DFT results

crystal, space group, system, functional, r²SCAN bandgap before the G₀W₀ correction [eV]
NaRuO3, Pnma, start: r²SCAN, DFT (r2SCAN), 0.33